Calculated properties

Q: What does r2SCAN+rVV10 give for FeP3N6 (Pna21)?
A: The volume per atom is 11.0 Å^3/atom.

Q: What does r²SCAN give for VMnSi (P-62m)?
A: The volume per atom is 12.8 Å^3/atom.

Q: What does r²SCAN give for Sc2PtGe (P21/m)?
A: The volume per atom is 19.1 Å^3/atom.

Q: What does r2SCAN+rVV10 give for HfTiSe3 (P3m1)?
A: The volume per atom is 22.1 Å^3/atom.

Task: estimate the r2SCAN+rVV10 result for HfSiF8 (Pca21).
Answer: volume per atom 12.6 Å^3/atom

Task: estimate the r²SCAN result for Ge3Se4 (P-3).
Answer: volume per atom 28.1 Å^3/atom

Q: What does r²SCAN give for Nb3Mn3BeSi2 (P-62m)?
A: The volume per atom is 14.2 Å^3/atom.

Q: What does r²SCAN give for Zn3InAlN4 (Pca21)?
A: The volume per atom is 12.2 Å^3/atom.

Q: What does r²SCAN give for SrCuC (P-1)?
A: The volume per atom is 17.6 Å^3/atom.

Task: estimate the r²SCAN result for Ta5B4 (P6/mmm) (no spin).
Answer: volume per atom 12.0 Å^3/atom

Task: estimate the r2SCAN+U result for KFe2Ti4O11(OH) (C2/m).
Answer: volume per atom 11.5 Å^3/atom

Task: estimate the r2SCAN+rVV10 result for NiSO3·5H2O (P1).
Answer: volume per atom 7.9 Å^3/atom